Calculated properties

According to DFT (PBEsol), TiWAlC (P-3m1) has a density of electronic states g(E) within roughly 0.2 eV on either side of the Fermi level of 0.337 states/eV per atom.
At the LDA (VWN) level, rhombohedral CCl$_2$Lu$_2$ (R$\bar{3}$m, #166) (uniaxial [1$\bar{1}$00] strain of +2%, laterally clamped) shows a theoretical energy gap of 0.8 eV.
According to optPBE-vdW, ScCo2Ga4 (R-3m) has a density of electronic states g(E) within roughly 0.2 eV on either side of the Fermi level of 0.626 states/eV per atom.
At the r2SCAN-L level, monoclinic TaW2ReS8 (Cm, No. 8) shows a density of electronic states g(E) within roughly 0.4 eV on either side of the Fermi level of 0.355 states/eV per atom.